Formula; Space group; Case; Functional; Remark; Result
CaAg2I4; C2/m, no. 12; -; GGA-PBEsol; -; "shear modulus (Hill average) 5.04 GPa; Young's modulus (Hill average) 13.63 GPa; Poisson's ratio (Hill average) 0.351; longitudinal speed of sound in a polycrystal 2.077 km/s; transverse speed of sound in a polycrystal 0.996 km/s"
CoPb2PO6; Fm-3m, no. 225; -; MACE-MPA-0 (machine-learned potential); -; "shear modulus (Hill average) 40.38 GPa; Young's modulus (Hill average) 110.7 GPa; elastic constant C11 163.6 GPa; elastic constant C12 131.7 GPa; elastic constant C44 73.82 GPa; Poisson's ratio (Hill average) 0.370"
AlGa3Sn4O14; P1; -; SevenNet-0 (machine-learned potential); -; "shear modulus (Hill average) 36.79 GPa; Young's modulus (Hill average) 97.57 GPa; Poisson's ratio (Hill average) 0.326; longitudinal speed of sound in a polycrystal 5.319 km/s; transverse speed of sound in a polycrystal 2.701 km/s; elastic Debye temperature 374.0 K"
BiHfBa2O6; C2/m, no. 12; -; SevenNet-l3i5 (machine-learned potential); -; "shear modulus (Hill average) 56.50 GPa; Young's modulus (Hill average) 148.2 GPa; highest zone-centre vibration of the computed cell 696.0 cm⁻¹; Poisson's ratio (Hill average) 0.312; longitudinal speed of sound in a polycrystal 5.129 km/s; transverse speed of sound in a polycrystal 2.682 km/s"
Hg2ZnS2Se; C2, no. 5; -; vdW-DF2; doubtful: it relaxed to a cell whose proportions differ from the given one's by over 8%; "shear modulus (Hill average) 9.37 GPa; Young's modulus (Hill average) 24.51 GPa; Poisson's ratio (Hill average) 0.308; longitudinal speed of sound in a polycrystal 2.334 km/s; transverse speed of sound in a polycrystal 1.228 km/s"
ZnCu2GeSe4; Aem2, no. 39; -; PET-MAD-S 1.6 (machine-learned potential); -; "shear modulus (Hill average) 26.87 GPa; Young's modulus (Hill average) 70.50 GPa; highest zone-centre vibration of the computed cell 252.3 cm⁻¹; energy relative to the I-42m order 3.457 meV/atom; Poisson's ratio (Hill average) 0.312; longitudinal speed of sound in a polycrystal 4.219 km/s"
Fe2CoMgB; P4/mmm, no. 123; -; GGA-PBEsol; doubtful: the cell is unstable against strain in DFT; "shear modulus (Hill average) 89.27 GPa; Young's modulus (Hill average) 229.0 GPa; elastic constant C11 368.3 GPa; elastic constant C12 83.46 GPa; elastic constant C13 77.75 GPa; elastic constant C33 366.6 GPa"
AlCr2N; P6_3/mmc, no. 194; -; PET-OMat-S (machine-learned potential); -; "shear modulus (Hill average) 66.47 GPa; Young's modulus (Hill average) 167.8 GPa; elastic constant C11 191.8 GPa; elastic constant C12 20.62 GPa; elastic constant C13 150.4 GPa; elastic constant C33 299.3 GPa"
AlPtW6; Pm-3, no. 200; -; r²SCAN; -; "shear modulus (Hill average) 150.3 GPa; Young's modulus (Hill average) 385.9 GPa; elastic constant C11 597.4 GPa; elastic constant C12 147.3 GPa; elastic constant C44 114.1 GPa; Poisson's ratio (Hill average) 0.284"
CdAu2SiTe4; I-42m, no. 121; -; GGA-PBEsol; -; "shear modulus (Hill average) 16.34 GPa; Young's modulus (Hill average) 44.60 GPa; elastic constant C11 69.33 GPa; elastic constant C12 48.37 GPa; elastic constant C13 48.36 GPa; elastic constant C33 64.51 GPa"
Al2SbBi; P-4m2, no. 115; using the Ga2SbBi cell parameters; r²SCAN; -; "shear modulus (Hill average) 29.57 GPa; Young's modulus (Hill average) 74.86 GPa; elastic constant C11 98.41 GPa; elastic constant C12 21.94 GPa; elastic constant C13 39.71 GPa"
ordered Ga0.5Al0.5As; C2/m, no. 12; -; GGA-PBEsol; -; "shear modulus (Hill average) 37.88 GPa; Young's modulus (Hill average) 95.15 GPa; Poisson's ratio (Hill average) 0.256; Vickers hardness (empirical estimate) 5.720 GPa; longitudinal speed of sound in a polycrystal 5.132 km/s"